DFT results

Calculations on PbSi6CGe6 (space group Cm, #8) (-0.5% equibiaxial strain in (001)) with PET-OMAD-S (machine-learned potential) yield an atomic volume of 20.0 Å³/atom.
With QSGW, we obtain for CsPbGeO3F (space group P-6m2, #187) a theoretical smallest direct gap of 6.320 eV.